DFT results

Crystal, Case, Method, Remark, Result
"fluorinated monoclinic HfO2(-111), with 18.3 F per nm²", "C atom (bonded to 3 H and O) of intact adsorbed MeOH, coverage 0.76 per nm²", r2SCAN+rVV10, "the surface is metastable, as it has a lower form; a bond of the surface opens", length of the shortest carbon–hydrogen bond 1.08 Å; maximum bond distance r_max(C–H) 1.09 Å; r(C-O) 1.45 Å; z coordinate relative to the highest non-hydrogen atom of the slab without adsorbate 1.2 Å
(101) surface of α-cristobalite SiO₂ with a single-silanol density of 4.9 nm⁻², "C atom (bonded to 2 H, N and C) of intact adsorbed AlH3(NEtMe2), surface coverage 0.61 nm⁻²", r2SCAN+rVV10, -, length of the shortest carbon–hydrogen bond 1.09 Å; maximum bond distance r_max(C–H) 1.10 Å; r(C-N) 1.49 Å; C–C bond length 1.51 Å; z coordinate relative to the highest non-hydrogen atom of the slab without adsorbate 2.6 Å
Ru(0001) (clean surface), "C atom (bonded to 2 H, O and C) of intact adsorbed SiMe3(OEt), surface coverage 0.99 nm⁻²", r2SCAN+rVV10, "at best metastable, as a reacted form is lower", length of the shortest carbon–hydrogen bond 1.10 Å; maximum bond distance r_max(C–H) 1.11 Å; r(C-O) 1.44 Å; C–C bond length 1.50 Å; z coordinate relative to the highest non-hydrogen atom of the slab without adsorbate 2.9 Å
clean RuAl(110) surface, "C atom (in C6H18N3Sn; bonded to 3 H and N; C-N 1.47 Å) of reacted Sn(NMe2)4 (split into C6H18N3Sn (on Al and Ru) and C2H6N (on Al and Ru)), surface coverage 1.00 nm⁻²", r2SCAN+rVV10, other products may be lower, length of the shortest carbon–hydrogen bond 1.09 Å; maximum bond distance r_max(C–H) 1.13 Å; z coordinate relative to the highest non-hydrogen atom of the slab without adsorbate 2.6 Å